| Crystal | Symmetry | System | Functional | Result |
|---|---|---|---|---|
| Co1 Cr4 In1 Se8 | No. 119 | - | DFT-PBEsol | near-Fermi-level density of states (DOS, window half-width ≈ 0.4 eV) 0.432 states/eV per atom; spin polarisation near the Fermi level 75.14 %; largest local spin magnetic moment μ_spin 2.870 μ_B |
| Cr1 O2 Sn1 | No. 166 | neutral Sn monovacancy, periodic cell with 28 atoms | DFT-r2SCAN | near-Fermi-level density of states (DOS, window half-width ≈ 0.4 eV) 0.154 states/eV per atom; spin polarisation near the Fermi level 39.28 %; total magnetic moment per cell 20.88 μ_B; largest local spin magnetic moment μ_spin 2.628 μ_B |
| In2 Pt3 | No. 194 | Pb at the In position (site 2 of 3), 1-in-16 replacement | optB88-vdW | near-Fermi-level density of states (DOS, window half-width ≈ 0.4 eV) 0.234 states/eV per atom |
| Ge11 Sn1 | No. 6 | neutral Ge monovacancy (site 11 of 11), periodic cell with 24 atoms | DFT-r2SCAN | near-Fermi-level density of states (DOS, window half-width ≈ 0.4 eV) 0.160 states/eV per atom |
| Pt1 V3 Zr2 | No. 194 | neutral vanadium-on-Zr antisite, periodic cell with 36 atoms | BEEF-vdW | near-Fermi-level density of states (DOS, window half-width ≈ 0.4 eV) 1.093 states/eV per atom |
| L12 MnNi3 | - | Ti at the Mn position, 1-in-8 replacement | optPBE-vdW | near-Fermi-level density of states (DOS, window half-width ≈ 0.4 eV) 1.048 states/eV per atom; spin polarisation near the Fermi level 6.80 %; total magnetic moment per cell 33.15 μ_B; largest local spin magnetic moment μ_spin 3.264 μ_B |
| Ti3Ta3Si4 | C2 | neutral Ti vacancy (site 1 of 2), 30-atom cell | DFT-HSE06 | near-Fermi-level density of states (DOS, window half-width ≈ 0.4 eV) 0.345 states/eV per atom |
| Ca3 Pt1 Zn8 | No. 166 | neutral Ca monovacancy (20-fold site), periodic cell with 48 atoms | r²SCAN+SOC | near-Fermi-level density of states (DOS, window half-width ≈ 0.4 eV) 0.418 states/eV per atom |